DFT results

| Formula | System | Theory | Remark | Result |
|---|---|---|---|---|
| AlMe2Cl adsorbed on bare Cu(110) | coverage 0.93 per nm², intact | rev-vdW-DF2 | - | length of the shortest adsorbate-to-surface Al-Cu bond 2.49 Å |
| AlH(CH$_3$)$_2$/θ-CuAl$_2$(001) (Al termination, Cu precoverage 21.9 nm⁻²) | lateral cell area: 1.46 nm² | rev-vdW-DF2 | the surface itself rearranges; the layer rearranges into a lower form than its reference; it may split as it lands; the layer has a lower arrangement that the search missed; the layer is metastable | d(Al_ads–Cu_surf), shortest 2.51 Å; d(C_ads–Cu_surf), shortest 2.21 Å; d(H_ads–Cu_surf), shortest 1.63 Å; max. Al-C bond length (adsorbate) 2.06 Å; Al–H bond length in the adsorbate 1.75 Å |